DFT results

r²SCAN run on VMnIrZn in F-43m finished: Im ε_inter at ħω = 3 eV = 20, Im ε_inter at ħω = 5 eV = 8.5
r²SCAN run on Ta2Nb3 in Fmmm finished: ΔEf = 0.0 eV/atom
r²SCAN run on La3BiSn4O14 in R-3m finished: Vzz(La) = -13.6 ×10²¹ V/m², EFG asymmetry parameter η at the La site = 0.07, abs(CQ) for La = 67.6 MHz, highest nuclear quadrupole resonance frequency of lanthanum = 14.5 MHz, Vzz(Bi) = -26.1 ×10²¹ V/m², EFG asymmetry parameter η at the Bi site = 0.00
r²SCAN run on Li3NdSb2 in P-3m1 finished: bulk elastic modulus = 45 GPa
r²SCAN run on MoZn6 in Fm-3m finished: ΔEf = 0.0 eV/atom
r²SCAN+U run on NaCo2InF8 in Cmmm finished: max. atomic-sphere spin moment ms = 2.64 μB
HSE run on LiAlP2Se6 in C2 finished: computed band gap = 2.9 eV
r²SCAN+U run on MgZnMn2O6 in R3 finished: slope of Eg versus pressure = 16.9 meV/GPa, computed dE_g/d ln V = -3.09 eV, computed dE_g^dir/d ln V = -3.18 eV, logarithmic volume derivative of the magnetic moment = 0.43, bulk modulus −V(∂P/∂V) = 183 GPa
r²SCAN run on TiGeO4 in P21/c finished: C44 = 164 GPa, C55 = 120 GPa, C66 = 211 GPa, C15 = 54.3 GPa, C25 = -3.4 GPa, C35 = 37.7 GPa
r²SCAN run on LaIrP in P213 finished: mean La Bader volume = 21.4 Å³, mean Ir Bader volume = 24.0 Å³, mean P Bader volume = 17.4 Å³
r²SCAN run on BaCaPd2Al4 in Amm2 finished: 5p-projected electron count per Ba site in the occupied bands = 5.9, occupied Ba 5p band centre relative to EF = -13.64 eV, 4d-projected electron count per Pd site in the occupied bands = 9.4, occupied Pd 4d band centre relative to EF = -3.87 eV, 3p-projected electron count per Al site in the occupied bands = 2.5, occupied Al 3p band centre relative to EF = -2.62 eV
r²SCAN run on LaCu3Si2 in C2/m finished: ħω_p = 3.75 eV, rms Fermi velocity ⟨v_F²⟩^(1/2) = 5.35 ×10⁵ m/s, resistivity–mean free path product (ρλ) = 20.1 ×10⁻¹⁶ Ω m², lowest plasma frequency ωp = 2.78 eV, highest plasma frequency ωp in any direction = 4.50 eV, product of resistivity and electron mean free path along the most favourable axis = 15.1 ×10⁻¹⁶ Ω m²
r²SCAN+U run on Li3MgNi3O8 in P1 finished: average electron effective mass = 2.00 m0
r²SCAN run on La2Pt3AuGa4 in P-4m2 finished: La 5d projected DOS at the Fermi level (states/eV per La atom) = 0.92, La 4f projected DOS at the Fermi level (states/eV per La atom) = 0.096, Pt 5d projected DOS at the Fermi level (states/eV per Pt atom) = 0.28, Au 5d projected DOS at the Fermi level (states/eV per Au atom) = 0.13, Ga 4s projected DOS at the Fermi level (states/eV per Ga atom) = 0.059, Ga 4p projected DOS at the Fermi level (states/eV per Ga atom) = 0.55
r²SCAN run on Ag3InGa3 in P63/mmc finished: hyperbolic window width = 0.00 eV, average interband contribution to Im(ε) in the 800–2500 nm range = 69
r²SCAN run on LaYCo2Si4 in Pm finished: net magnetic moment μ = 0.2 μ_B/atom
HSE run on CaLaMnSnO6 in P1 finished: computed smallest direct band-gap energy Eg,dir = 2.49 eV, computed band gap in the presence of spin-orbit coupling = 2.39 eV
r²SCAN run on BaCa3 in Fm-3m finished: C11 = 19.8 GPa, C12 = 11.6 GPa, C44 = 14.6 GPa
r²SCAN run on Cs3ReF8 in P63mc finished: local magnetic moment on Re = 0.97 μB
r²SCAN run on Sr2AgAu3Ge4 in P-4m2 finished: reflectance at 450 nm = 36 %, reflectance at 550 nm = 48 %, reflectance at 633 nm = 61 %, reflectance at 650 nm = 62 %
r²SCAN+rVV10 run on Re2SCl12 in P21/m finished: mean Re Bader volume = 12.8 Å³, mean S Bader volume = 13.2 Å³, mean Cl Bader volume = 27.8 Å³
r²SCAN run on Mg16VAl12 in R3m finished: closest Al–Al contact distance = 2.64 angstrom, distance between the nearest magnesium and vanadium atoms = 2.85 angstrom, distance between the nearest magnesium and aluminum atoms = 2.87 angstrom, closest Mg–Mg contact distance = 3.01 angstrom
r²SCAN run on SrLa2SnC in P4/mmm finished: Im ε_inter at ħω = 3 eV = 13, Im ε_inter at ħω = 5 eV = 5.4
r²SCAN run on Sc2CrGaC in P4/mmm finished: small-sphere absorption in water over the 400–700 nm range = 12 μm²/μm³, small-sphere absorption in water over the 700–1350 nm range = 6.7 μm²/μm³